Calculated properties

compound; symmetry; case; method; remark; result
amorphous In-Zn oxide (In:Zn = 1:1); -; "Zn atom (bonded to 4 O; 2.87 Å from the defect) at an O vacancy holding two H (charge 0; as two H on metals; the missing O was bonded to 2 In and 1 Zn; nearest metals Zn at 1.9 Å, In at 2.0 Å, In at 2.1 Å, In at 3.1 Å and In at 3.4 Å)"; HSE06 on r2SCAN geometries; "such values missed their lab check; a learned potential made the glass; includes a lasting rearrangement of the glass"; electric quadrupole interaction constant C_Q(⁶⁷Zn) -20.3 MHz
CF3CHO* dissociation to CF3CO* + H* at the (0001) surface of ruthenium; -; -; RPBE//rev-vdW-DF2; not checked against measurements; ΔE_r (each adsorbed species calculated separately) -0.34 eV
elementary step acac* + CH3CH2OH* -> Hacac* + CH3CH2O* on the Ni(111) surface; -; Hacac: acetylacetone (enol), acac: acetylacetonate; harmonic transition-state theory on r2SCAN+rVV10//rev-vdW-DF2; the same calculation in rev-vdW-DF2 missed its lab check on barriers; log10 of the backward rate constant in site⁻¹ s⁻¹ at 300 °C and unit coverages 11.9
wurtzite GaN; P63mc; Hg on Ga's site; r²SCAN; -; "unpaired-spin count for q = 0 1; unpaired-spin count for q = -1 0.0; local magnetic moment on the Hg atom in charge state 0, within its PAW sphere 0.08 Bohr magnetons"
amorphous gallium-zinc oxide (5:1 Ga:Zn); -; "O atom (neighbours Ga at 1.77 Å (which has 3 O), Ga at 1.89 Å (5 O); 2.58 Å from the defect) at an O vacancy holding one H (charge 0; as H on metal; the missing O was bonded to 3 Ga; nearest metals Ga at 1.7 Å, Ga at 1.8 Å, Ga at 2.4 Å, Ga at 3.4 Å and Ga at 3.7 Å)"; LAK on r2SCAN geometries; "not checked against measurements; a learned potential made the glass; this form is never the stable one in HSE06"; "Fermi contact coupling A_iso of ¹⁷O -29.3 MHz; smallest-magnitude principal value of the ¹⁷O hyperfine tensor -6.7 MHz; intermediate-magnitude ¹⁷O A-tensor principal component -7.9 MHz; ¹⁷O hyperfine tensor eigenvalue of greatest magnitude -73.1 MHz"
GeAsSe; Pnna; interstitial N atom (N_i); r2SCAN+rVV10; -; "net atomic charge of N from Bader analysis, defect charge state +1 -1.46 e; net atomic charge of N from Bader analysis, defect charge state 0 -1.51 e; net atomic charge of N from Bader analysis, defect charge state -1 -1.48 e"
sinoite (Si2N2O); -; B–N complex (B_Si–N_O), charge +2, atom: B with 3 N at 1.38 to 1.48 Å, part of the defect; r2SCAN ΔSCF; "such values missed their lab check, which had only other elements; the ground state's spin is unsure; less sure, as charge may have moved towards the hole"; "B 1s core-level binding energy shift relative to substitutional B on the Si site in charge state -1 1.58 eV; final-state contribution to the B 1s core-level shift relative to B on the Si site in charge state -1 -0.23 eV"
HCOOH* → HCO* + OH* on Mo(110) precovered with 10.7 O atoms/nm²; -; supercell area of 1.12 nm²; r2SCAN+rVV10//rev-vdW-DF2; "not checked against measurements; the layer rearranges into a lower form than its reference; the layer has a lower arrangement that the search missed"; ΔE_r (each adsorbed species calculated separately) -1.68 eV
β-Si3N4; P63/m; vacancy of Si, charge 0, spin 1, about Cs symmetry, nucleus: Si with 4 N at 1.70 to 1.74 Å, 1.7 Å from the atom with the most spin, mean of 2 alike; PBEsol on HSE06 geometries; -; site spin magnetisation (Voronoi-cell integration) 0.006 electrons
Sb-substituted polar orthorhombic Hf0.5Zr0.5O2 with Sb on 12.5% of cation sites and 3.12% of the O sites vacant to compensate it; -; zero pressure, single Hf14Zr14Sb4O62 SQS realization, uniform (no nucleation or domain walls) switching via Pbcm with through-plane O displacement past the cations; r2SCAN+rVV10; "this method missed its lab check; real films switch at far lower fields"; "intrinsic coercive field from the maximum slope of the switching path, forward 17.2 MV/cm; E_c (intrinsic, max. path slope, backward) 13.9 MV/cm"
monoclinic (P21/c) Hf0.5Zr0.5O2 with La on 6.25% of the cation sites, Ce on 3.12% of the cation sites and compensating vacancies on 1.56% of the O sites; -; stress-free, one quasi-random Zr15Hf14La2CeO63 cell; r2SCAN+rVV10; not checked against measurements; "pseudocubic short-axis length 5.145 Å; b_pc (a_pc ≤ b_pc ≤ c_pc) 5.255 Å; long-axis lattice parameter of the pseudocubic cell 5.282 Å"
rutile polymorph of TiO2; -; (001) film clamped to the lattice of RuO2, space group P42/mnm, the ideal rutile cell's axes a ≤ b, single domain at 0 K and fixed strain; r2SCAN+rVV10 with PBEsol's Born charges and ε∞; "this method missed its lab check; undoped rutile TiO2 comes out much too soft"; "out-of-plane dielectric constant between fields of ±1 MV/cm 221; P_ind normal to the film (E = 1 MV/cm) 19.52 μC/cm²; out-of-plane energy storage density at 1 MV/cm 9.28 J/cm³"
the reaction Al(CH3CH(CH2)CH3)F* → Al(CH3CH(CH2)CH3)* + F* on Al-terminated Al3Ti(110); -; -; harmonic transition-state theory on rev-vdW-DF2; this method missed its lab check on barriers; "log10 of the forward rate coefficient in s⁻¹ at 200 °C 7.4; log10 of the forward rate coefficient in s⁻¹ at 300 °C 8.4; log10 of the forward rate coefficient in s⁻¹ at 400 °C 9.1; log10 of the backward rate constant in site⁻¹ s⁻¹ at 300 °C and unit coverages 12.0"
gas-phase reaction CI3 → CI2 + I; -; -; PBE0-D3(BJ); -; "length of the C-I bond to the dissociating ligand before dissociation 2.058 Å; total Mayer-Wiberg bond order to the leaving ligand 1.11; relaxed force constant of the bond that breaks 228 N/m; QTAIM charge of the leaving ligand in the reactant 0.22 e; vertical electronic dissociation energy (unrelaxed fragments) 236 kJ mol⁻¹"
the reaction CH3NCHO* → CH3NCO* + H* on Cu(111); -; -; RPBE//rev-vdW-DF2; -; E_TS − E_IS, with the adsorbed reactant as initial state 1.40 eV
fragmentation of surface-bound CHCC into CH and C2 adsorbates on Si-terminated CoSi2(111) after preadsorption of 8.1 × 10¹⁴ O atoms/cm²; -; supercell area of 1.12 nm²; RPBE//rev-vdW-DF2; "not checked against measurements; the surface itself rearranges; the layer rearranges into a lower form than its reference; an adsorbed state may be short-lived; the layer has a lower arrangement that the search missed; the search may have missed a lower arrangement of the layer; may include a further rebuilding of the surface"; ΔE_r (each adsorbed species calculated separately) 1.19 eV